First-principles data

1. Tl3TaS4 (thallium tantalum sulfide) (space group I-43m, cubic): DFT-r2SCAN net spin moment 0.00 μB/atom